Calculated properties

alpha-cristobalite SiO2 (101) surface carrying 4.9 × 10¹⁴ single silanols/cm², band of the C-C stretch of CH3 bonded to C (mixed with the N-C stretch of CH2 bonded to C and N; the lower in wavenumber of 2 such; one mode per cell) at the reacting site after the step O-H* + Hf(NEtMe)4 → O-Hf(NEtMe)3* + HNEtMe, supercell cross-section 1.6 nm² | rev-vdW-DF2 (remark: the product may have lower forms) | average bond length for the stretching mode: 1.529 Å